Computed values

Within GGA-PBEsol, Li2AuSn2 (I41/amd) (r2SCAN structure) is found to have a ballistic conductance per unit area across the (001) plane of 0.334 ×10¹⁵ S/m², a ballistic conductance per unit area across the (100) plane of 0.423 ×10¹⁵ S/m², a ballistic conductance per unit area across the (110) plane of 0.430 ×10¹⁵ S/m², a ballistic conductance per unit area across the (101) plane of 0.422 ×10¹⁵ S/m² and a ballistic conductance per unit area across the (111) plane of 0.428 ×10¹⁵ S/m². The reaction Bi (adatom) + As (top layer) → Bi (top layer) + As (adatom) (an adatom's exchange into the top layer) on clean Si(001)-2x1, As top layer (2.36 nm² slab cell) was studied in transition-state theory on rev-vdW-DF2//r²SCAN+rVV10 (remark: not checked against measurements), where its log10 of the rate coefficient for crossing the barrier, in s⁻¹, at 400 °C equals 2.3, its log10 of the rate coefficient for crossing the barrier, in s⁻¹, at 600 °C equals 4.8, its log10 of the rate coefficient for crossing the barrier, in s⁻¹, at 800 °C equals 6.3 and its log10 of the rate coefficient for crossing the barrier, in s⁻¹, at 1000 °C equals 7.4. Within PBE0-D3(BJ)/SMD//B3LYP-D4 with no outer waters, the aqueous conversion of [WO(HO2)(O2)2(H2O)]⁻ (distorted pentagonal bipyramidal, singlet, ligand bound by 5 O, protonated at O) to [WO(H2O2)(O2)2(OH)]⁻ (pentagonal bipyramidal, singlet, ligand bound by 4 O and 1 OH, protonated at O and coordinated O) (balanced by liquid water; ligand, in any protonation state: peroxide) (remark: not checked against measurements; a structure keeps a stray imaginary mode) is found to have a standard ΔG at 25 °C of -0.4 kJ/mol. a 3-layer stack of MoSi2N4 in AbBcBbA CaAbAaC AcCbCcA stacking (stacking notation starts at the bottom, capitals mark anions) was studied in rev-vdW-DF2 with spin-orbit coupling (remark: not checked against measurements), where its fraction of the CBM state localized on layer 2 from the bottom equals 0.00 % and its fraction of the CBM state localized on layer 3 from the bottom equals 0.00 %.